First-principles data

When Mg2STe [I-42d] is calculated with DFT-PBEsol, the calculated direct band gap is 2.386 eV. We ran DFT-PBEsol on ordered Ca$_{0.2}$Sr$_{0.8}$ [R-3m, rhombohedral] and found that its bulk modulus is 13 GPa. When Ge$_2$C$_3$ [C2/m, monoclinic] is calculated with GFN1-xTB (tight binding), the volume is 11.3 A^3/atom. We ran GFN1-xTB (tight binding) on open-framework Si (Si24) [Cmcm] (-0.5% biaxial strain in the (010) plane) and found that its strain energy per atom is 0.506 meV/atom and its mean in-plane normal stress in the tension-positive convention is -0.691 GPa. We ran PBE0 on Cs2Pd2PtSe4 [Fmmm] (-1.5% biaxial strain in the (010) plane) and found that its calculated E$_g$ is 2.54 eV. We ran MACE-MPA-0 (machine-learned potential) on BaCoO$_2$ [Cmcm, orthorhombic] (remark: doubtful: it relaxed to a cell whose proportions differ from the given one's by over 8%) and found that its bulk modulus is 67 GPa. We ran MACE-MPA-0 (machine-learned potential) on CoPt$_3$Si$_8$ [Pm-3m, cubic] and found that its enthalpy of formation is -0.42 eV atom⁻¹. We ran r²SCAN+rVV10 on Sn$_2$SSe$_2$Te [P3m1, trigonal] and found that its density of states within about 0.2 eV of the Fermi energy is 0.186 states/eV per atom. When WOF$_3$ [Cmcm, orthorhombic] (+1.6% (100) biaxial strain) is calculated with hybrid DFT (HSE06), the calculated E$_g$ is 0.00 eV. We ran DFT (r2SCAN) on AcAg$_2$BSe$_3$S [P1, triclinic] and found that its mass density is 6.718 g/cm3, its average distance from each atom to its closest neighbor is 2.293 Å, its a is 6.099 Å, its b-axis lattice constant is 6.173 Å, its cell length c is 6.183 Å and its avg. NN distance (S) is 1.908 Å. When CrSnO2 [P63/mmc] (+0.75% biaxial strain in the (11-20) plane) is calculated with DFT-PBEsol (remark: doubtful: the average over energy may be far from the value at the Fermi level itself, and can even change the other way), the density of states within about 0.2 eV of the Fermi energy is 0.149 states/eV per atom and the spin polarization near E$_F$ is 33.28 %. When K2SnCd2Te4 [C2/m] is calculated with EV93 (remark: doubtful), the hole conductivity effective mass (directional harmonic mean) is 0.677 m_0.